* Sr2SH2 (I4/mmm): N12 shear modulus (Hill average) 21.25 GPa, Young's modulus (Hill average) 55.26 GPa, elastic constant C11 112.7 GPa, elastic constant C12 9.04 GPa, elastic constant C13 20.13 GPa